Calculated properties

[HSE06] K3SbSe3 (space group R3m): calculated energy gap = 2.82 eV
[r2SCAN] GaGeP (space group P3m1), [0001], [11-20] shear strain component = +3% (remark: without LO-TO splitting): highest optical phonon frequency at Γ = 378 1/cm
[PBEsol] ordered Ge0.25Si0.75O2 (space group Cmmm) (remark: without LO-TO splitting): highest optical phonon frequency at Γ = 900 1/cm
[SevenNet-l3i5 (machine-learned potential)] AuCs5O2Se (space group P4/mmm): formation energy from the elements = -1.03 eV per atom
[r2SCAN] Sr2Au3Si (space group R-3m): calculated energy gap = 0.00 eV
[B3PW91] TiMgN2 (space group R-3m), pressurized to 1.5 GPa: volume per atom = 9.7 Å^3/atom
[GFN1-xTB (tight binding)] SnSi5C6 (space group P31m): electron effective mass m* = 0.61 m₀
[HSE06] InZrSi2 (space group P4/mmm): calculated energy gap = 0.00 eV
[LDA] 2H-CrS2 (space group P63/mmc), [11-20], [0001] shear strain component = +1.8% (remark: without LO-TO splitting): highest optical phonon frequency at Γ = 533 1/cm
[MACE-MPA-0 (machine-learned potential)] VAl2F4 (space group I4/mmm): volume per atom = 18.1 Å^3/atom
[r2SCAN] MgSe (space group R3m), +3% uniaxial strain parallel to [1-100]: lowest zone-center optical phonon frequency (negative if imaginary) = 52.14 1/cm, ⟨ε_∞⟩ = 4.245, long-wavelength index of refraction (isotropic average) = 2.060; vs lab value: unstrained MgSe (rock salt, Fm-3m): refractive index = 2.44 (at 589 nm); unstrained MgSe (rock-salt, Fm-3m): electronic permittivity = 5.95
[MACE-MPA-0 (machine-learned potential)] AlCo4Nb (space group F-43m): bulk modulus B_0 = 203 GPa
[r2SCAN] Hg4Mg2Se5Te (space group P3m1): cell length a = 4.374 Å, unit cell dimension c = 21.36 Å, density ρ = 6.443 g cm⁻³, average distance from each atom to its closest neighbor = 2.654 Å
[sX-LDA] InSc3Zn2O8 (space group R-3m): calculated energy gap = 4.50 eV
[PBEsol+DMFT] Ir5Nb (space group Cmmm): largest local d moment surviving at long times in the paramagnet = 0.057 μB, largest instantaneous d-electron local moment = 1.686 μB, m*/m_band = 1.005
[PBEsol] AuScS2 (space group R-3m): lowest zone-center optical phonon frequency (negative if imaginary) = 72.30 1/cm, ⟨ε_∞⟩ = 8.475, long-wavelength index of refraction (isotropic average) = 2.911
[r2SCAN] ordered Cd0.5Hg0.25Zn0.25Te (space group P3m1), [0001], [11-20] shear strain component = +2.25%: energy difference ΔE with respect to the unstrained lattice = 0.678 meV atom⁻¹, stress in shear = 0.287 GPa
[HSE06] AlLaSe2 (space group P21), same cell size and shape as LaGaSe2: calculated energy gap = 0.59 eV
[HSE06] ZnCd2PbSe4 (space group Pm), (001) in-plane biaxial strain of -2.4% (remark: without LO-TO splitting): highest optical phonon frequency at Γ = 208 1/cm
[SCAN] ordered In0.5Al0.5Cl3 (space group C2), (001) biaxial strain, ε_∥ = +1%, ε_⊥ = 0: calculated energy gap = 4.33 eV
[SevenNet-0+D3(BJ) (machine-learned potential)] B5P3Sb2 (space group R3m), (0001) biaxial strain, ε_∥ = +3%, ε_⊥ = 0: energy difference ΔE with respect to the unstrained lattice = 23.86 meV atom⁻¹, average in-plane normal stress (+ tensile, − compressive) = 8.727 GPa
[MGGAC] ZnLiCsF6 (space group P312): near-Fermi-level density of states (DOS, window half-width ≈ 0.2 eV) = 1.126 states/eV per atom
[HSE06] Zn2CuBa (space group R-3m): near-Fermi-level density of states (DOS, window half-width ≈ 0.2 eV) = 0.507 states/eV per atom, ⟨v_F⟩ = 6.421 10⁵ m/s
[MS2] LaAlSi2 (space group P-3m1) (remark: doubtful: it includes the strain energy of another functional's geometry): formation energy from the elements = -0.49 eV per atom